Calculated properties

With optB88-vdW, we obtain for a two-dimensional (2D) nanosheet of monoclinic AlBiSe (P2₁/m) (1-layer-thick film) a conduction band minimum below the vacuum level of 3.30 eV.
With HSE06, we obtain for the gamma-manganese selenide (10-10) surface (film 14.3 angstroms in thickness) (remark: not the ground state) a conduction band minimum below the vacuum level of 3.53 eV.
Calculations on the (010) surface of GaAl3P2Sb2 (Cm) (4.1 Å film) with HSE06 yield a conduction band minimum below the vacuum level of 3.53 eV.
With r2SCAN, we obtain for the (010) surface of Ba2ZnNAs (P21/m) (6.2 Å film) a conduction band minimum below the vacuum level of 2.55 eV.
With HSE06+D3, we obtain for a two-dimensional (2D) nanosheet of monoclinic AsSe₂ (C2) (2 layers thick) (remark: doubtful) a conduction band minimum below the vacuum level of 3.37 eV.
With r2SCAN, we obtain for the tetragonal ordered Ga₀.₂Al₀.₈As (100) surface (I-4m2) (film 4.0 angstroms in thickness) a conduction band minimum below the vacuum level of 3.62 eV.
With PBEsol, we obtain for the monoclinic Ba₂Ag₂S₂Se (001) surface (C2/m) (film 17.8 angstroms in thickness) a conduction band minimum below the vacuum level of 3.21 eV.
Calculations on a two-dimensional (2D) nanosheet of monoclinic ordered Sn₀.₆Ge₀.₄SSe (Cm) (1-layer-thick film) with PBEsol+D3(BJ) (remark: doubtful) yield a conduction band minimum below the vacuum level of 5.28 eV.
Calculations on the (100) surface of Rb2NaZrOF5 (I4mm) (9.2 Å film) with PBEsol yield a conduction band minimum below the vacuum level of 1.87 eV.
Calculations on a (111) film of CeO2 (about 9 Å thick, with S for the outermost O) with HISS yield a conduction band minimum below the vacuum level of 6.26 eV.
With HSE06, we obtain for the tetragonal ordered In₀.₈Al₀.₂P (100) surface (I-4m2) (film 4.1 angstroms in thickness) a conduction band minimum below the vacuum level of 3.36 eV.
With PBEsol, we obtain for the tetragonal CaB₂C₂ (100) surface (I4/mcm) (film 5.3 angstroms in thickness) a conduction band minimum below the vacuum level of 3.17 eV.
Calculations on the (110) surface of NaCdSbS3 (C2/c) (8.5 Å film) with LDA yield a conduction band minimum below the vacuum level of 4.35 eV.
With HISS+SOC, we obtain for the cubic NaLi₂Sb (110) surface (Fm-3m) (film 12.0 angstroms in thickness) a conduction band minimum below the vacuum level of 2.71 eV.
Calculations on the (11-20) surface of YGaSe2 (R-3m) (6.0 Å film) with WC yield a conduction band minimum below the vacuum level of 3.54 eV.
Calculations on a two-dimensional (2D) nanosheet of tetragonal Cu₂CrS₄ (I-42m) (3 layers thick) with LDA yield a conduction band minimum below the vacuum level of 5.37 eV.